Compound  System  Method  Remark  Charged-state formation energy (q = 0) [eV]
an interstitial N2 molecule in amorphous InGaZnO4 of low density (4.75 g/cm³)  at a site beside a void where it rests at charge 0 as an N2 molecule, with N bonded to no metal, and N bonded to Zn at 2.39 Å, Fermi level at the conduction band minimum, against N2 gas  DD-PBE0  a learned potential made the glass; not checked against measurements; without dispersion; one site in one model  -0.11